Calculated properties

According to r2SCAN meta-GGA, N_C-V_C in carbon (space group Fd-3m) (global-minimum configuration found for each charge state) has a relaxation volume in charge state +1 with the Fermi level at the valence band maximum of -0.3 Å3, a relaxation volume ΔV_rel of the +1 charge state, Fermi energy at the conduction band edge of 0.6 Å3, a linear strain dependence of the formation energy under in-plane biaxial tension on (001), defect charge +1, Fermi level pinned at the valence band edge of 13 meV/%, a dE_f/dε for uniaxial stress ∥ [110] (ε > 0 in tension, q = +1, EF = E_VBM, min. over orientations) of -57 meV/% and a formation energy change per unit tensile strain under [110] uniaxial stress, highest value over orientations, q = +1, EF at the valence band maximum of 70 meV/%.

According to r2SCAN meta-GGA, As_Si-H_i in quartz (silicon dioxide) (space group P3221) (global-minimum configuration found for each charge state) (remark: not checked against measurements) has a V_rel (q = 0) of 26.1 Å3, a biaxial strain coefficient of the formation energy, (001) plane, tensile strain positive, charge state q = 0 of -125 meV/%, a dE_f/dε for uniaxial stress ∥ [100] (ε > 0 in tension, q = 0, min. over orientations) of -70 meV/% and a strain sensitivity of the defect formation energy under [100] uniaxial tensile stress, signed maximum over orientations (q = 0) of -22 meV/%.

According to DD-r²SCAN, N on O's site in monoclinic HfO2 (space group P21/c) (in its lowest form at each charge) (remark: not checked against measurements) has a relaxation volume in charge state +2 with the Fermi level at the valence band maximum of 2.5 Å3 and a relaxation volume ΔV_rel of the +2 charge state, Fermi energy at the conduction band edge of 5.0 Å3.

According to DFT (PBEsol), interstitial S in diamond cubic Si (space group Fd-3m) (in the lowest form on its migration path) (remark: the same calculation in r2SCAN missed its lab check) has a V_rel (q = 0) of 16.5 Å3.